Calculated properties

Within r2SCANh, tetragonal LiCd$_2$GaS$_4$ (lithium cadmium gallium sulfide) in I$\bar{4}$, #82 is found to have a theoretical least direct gap of 3.06 eV, a density of 3.99 g/cm³ and an energy above competing phases of 5 meV/atom.

Ba2PbCl6 in P-62m was studied in DFT-HSE06, where its theoretical least direct gap equals 5.43 eV.

monoclinic Gd$_4$N$_2$Se$_3$ in C2/m, #12 was studied in DFT-r2SCAN, where its theoretical least direct gap equals 1.71 eV.

Within DFT-HSE06, rhombohedral Re$_3$SbS$_3$ in R$\bar{3}$, #148 is found to have a theoretical least direct gap of 1.25 eV.

tetragonal CuBe$_2$AlSe$_4$ (copper beryllium aluminum selenide) in I$\bar{4}$2m, #121 was studied in DFT-HSE06, where its theoretical least direct gap equals 3.09 eV.

orthorhombic sodium hydroxide in Ama2, #40 was studied in DFT-HSE06, where its theoretical least direct gap equals 5.69 eV.

Within DFT-HSE06, orthorhombic NeSrTa$_2$O$_6$ in Amm2, #38 is found to have a theoretical least direct gap of 4.53 eV, a density of 7.24 g/cm³ and an energy above competing phases of 81 meV/atom.

monoclinic NaFe$_2$O$_3$F in Cm, #8 was studied in DFT-r2SCAN, where its theoretical least direct gap equals 0.96 eV.

triclinic SO$_3$I$_2$Cl in P$\bar{1}$, #2 was studied in HSE06+D3, where its theoretical least direct gap equals 0.94 eV, its density equals 3.84 g/cm³ and its energy above competing phases equals 60 meV/atom.

KAuI2 in Pnma was studied in DFT-HSE06, where its theoretical least direct gap equals 3.84 eV.

rhombohedral Na$_2$TiTeO$_6$ in R3, #146 was studied in DFT-HSE06, where its theoretical least direct gap equals 4.54 eV.

Within DFT-HSE06, trigonal LuAcWO$_6$ (lutetium actinium tungsten oxide) in P$\bar{3}$1c, #163 is found to have a theoretical least direct gap of 4.73 eV.